N12 run on Ta6W5Nb [Immm], -1.5% biaxial strain in the (001) plane, other dimensions held finished: density of electronic states g(E) within roughly 0.4 eV on either side of the Fermi level = 0.849 states/eV per atom
r²SCAN run on OsGaO₄ [P2₁/c] finished: density of electronic states g(E) within roughly 0.4 eV on either side of the Fermi level = 0.526 states/eV per atom
r²SCAN run on HfMn2Zn3 [P4/mmm] finished: density of electronic states g(E) within roughly 0.4 eV on either side of the Fermi level = 0.498 states/eV per atom, maximum local spin moment = 3.977 μ_B
r²SCAN run on Ni₂MnFe [P4/mmm] finished: density of electronic states g(E) within roughly 0.4 eV on either side of the Fermi level = 0.745 states/eV per atom, near-E_F spin polarization = -40.11 %, maximum local spin moment = 3.313 μ_B